First-principles data

diamond cubic Si, Zn_{Si}-Coᵢ complex, charge -1, spin 1, about C3v symmetry, nucleus: Zn with 4 Si at 2.30 to 2.43 Å and 1 Co at 2.40 Å, part of the defect, 2.4 Å from the atom with the most spin / hybrid DFT (HSE06) / quadrupole coupling constant of ⁶⁷Zn -23.3 MHz / ηQ 0.00 / local spin population from Voronoi analysis 0.044 electrons / net p-electron spin within the atom's projector augmented-wave sphere 0.022 electrons / d-projected spin magnetization within the atom's PAW sphere -0.004 electrons
ZnGaInO₄ (P2/m), Li_{Zn}-Zn_{Ga} complex, Ga and Zn ordered in rows, charge +1, spin 3/2, about C1 symmetry, nucleus: Zn with 4 O at 1.94 to 1.98 Å, 6.26 Å from the atom with the most spin / hybrid DFT (HSE06) / quadrupole coupling constant of ⁶⁷Zn -6.42 MHz / ηQ 0.80 / local spin population from Voronoi analysis 0.015 electrons / s-orbital spin population in the atom's PAW sphere -0.007 electrons / net p-electron spin within the atom's projector augmented-wave sphere -0.007 electrons / d-projected spin magnetization within the atom's PAW sphere 0.030 electrons
wurtzite ZnO, Cu_{Zn}-Ga_{Zn} complex, charge +1, spin 1/2, about C1 symmetry, nucleus: Zn with 4 O at 1.96 to 1.99 Å, 3.17 Å from the atom with the most spin / DD-PBE0 on HSE06 geometries / quadrupole coupling constant of ⁶⁷Zn -3.40 MHz / local spin population from Voronoi analysis 0.001 electrons